ScO(OH) in No. 36 | an optimally tuned hybrid (PBE-based) | excess of the minimum direct energy gap over Eg as predicted by the optimally tuned hybrid 0.00 eV | tuned short-range Fock exchange fraction α 33.8 % | mean-square spread of the Wannier orbital chosen for optimal tuning 1.70 Å²